Simulation summary

Ti (P63/mmc), He migration by the interstitial mechanism by PBEsol on rescaled r2SCAN geometries (remark: not checked against measurements) => classical energy barrier to three-dimensional migration (no ZPE) 0.37 eV, ZPE-corrected 3D migration barrier (ZPE from r2SCAN) 0.31 eV
Ta-terminated (0001) face of θ-TaN, ordered monolayer of the carboxylic acid C11H5F17O2 (R-COOH → RCOO* + ½ H2, R = 1H,1H,2H,2H-perfluorodecyl), 3.36 molecules per nm², 1 per cell by r2SCAN+rVV10 on rev-vdW-DF2 geometries (remark: not checked against measurements) => bare-substrate work function 5.24 eV
gas-phase abstraction Ru(MeCp)2 + NH2 → Ru(cyclo[C(CH2)CHCHCHCH])(MeCp) + NH3 by ωB97X-D3(BJ) => length of the first reactant's carbon–hydrogen bond undergoing reaction 1.10 angstrom, MBO of the reacting C–H bond in reactant 1 0.96, Ru partial charge in the first reactant (Hirshfeld scheme) 0.30 e, C Hirshfeld charge (reaction site, first reactant) -0.11 e
reaction Ru(CH2CHCHCH2)(PhEt)(g) + 8 N2O(g) → Ru(s) + PhEt(g) + 4 CO2(g) + 3 H2(g) + 8 N2(g), PhEt: ethylbenzene by optB88-vdW//rev-vdW-DF2 (remark: this method missed its lab check, putting depositions too far uphill) => electronic energy change of the reaction, ΔE -20.10 eV, Gibbs reaction energy at 200 °C, all gases at 1 bar each -25.70 eV, Gibbs reaction energy at 300 °C, all gases at 1 bar each -26.69 eV, Gibbs reaction energy at 400 °C, all gases at 1 bar each -27.69 eV
a-InGaZnO₄ at a low density of 4.75 g/cm³, H atom (neighbours Zn at 1.77 Å (which has 3 O), In at 1.88 Å (4 O); nearest O at 2.80 and 2.83 Å) at an O vacancy with one H 3.1 Å away (charge 0; as H on metal; the missing O was bonded to 1 In, 1 Ga and 1 Zn; the metals nearest to the vacant site are In at 1.7 Å, Zn at 2.2 Å, Zn at 3.2 Å, In at 3.4 Å and Ga at 3.4 Å) by r2SCAN (remark: not checked against measurements; a learned potential made the glass; this form is never the stable one in HSE06) => isotropic ¹H HFCC 25.8 MHz, ¹H A-tensor principal value (smallest by absolute value) 24.1 MHz, ¹H hyperfine interaction along the principal axis of second-strongest coupling 24.7 MHz, ¹H A-tensor principal value (largest by absolute value) 28.4 MHz
h-boron nitride (P6₃/mmc, #194), (N(B) + V(B)) complex, at the measured lattice, charge +1, spin 1, about C2v symmetry, nucleus: N with 1 N at 1.36 Å and 2 B at 1.44 to 1.45 Å, 1.36 Å from the atom with the most spin, mean of 2 alike by DD-PBE0 on HSE06 geometries => ¹⁴N Fermi contact hyperfine constant -1.09 MHz, ¹⁴N anisotropic hyperfine constant b (A∥ = a + 2b) 2.61 MHz, quadrupolar coupling constant C_Q for nitrogen-14 3.41 MHz, local spin population from Voronoi analysis 0.092 electrons
subsurface fluorine occupying an interstitial position in Rh(100), 1.7 F atoms/nm², most stable site 2.15 to 4.3 Å deep by RPBE on rescaled rev-vdW-DF2 geometries (remark: the same calculation in rev-vdW-DF2 missed its lab check on pure metals) => solution energy E_sol of F relative to HF(g) − ½ H₂(g) (E_sol < 0 exothermic) 5.33 eV, E_rel with respect to F_ads 5.28 eV
amorphous In-Ga-Zn oxide (In:Ga:Zn = 2:1:2), O atom (bonded to 1 In, 1 Ga and 2 Zn; 3.54 Å from the defect) at interstitial H (charge -1; as a hydroxyl; nearest metals In at 2.7 Å, Zn at 2.7 Å, Zn at 2.7 Å, Ga at 2.9 Å and Zn at 3.0 Å) by LAK on r2SCAN geometries (remark: such values missed their lab check; a learned potential made the glass; metals trap two of the electrons, and in HSE06 such forms are almost never as stable as charge +1; includes a lasting rearrangement of the glass) => ¹⁷O quadrupolar coupling constant C_Q -2.57 MHz